Calculated properties

rev-vdW-DF2 gives Ru(acac)2(CO) adsorbed on Ru(10-15) (acac: acetylacetonate) a shortest Ru-Ru bond length at the adsorbate/surface interface of 2.58 Å, a minimum adsorbate–surface C–Ru distance of 2.04 Å, a minimum adsorbate–surface O–Ru distance of 1.97 Å, a longest intra-adsorbate C-C bond length of 1.51 Å, a longest C-O bond length in the adsorbate of 1.35 Å and a longest Ru-O bond length in the adsorbate of 2.20 Å.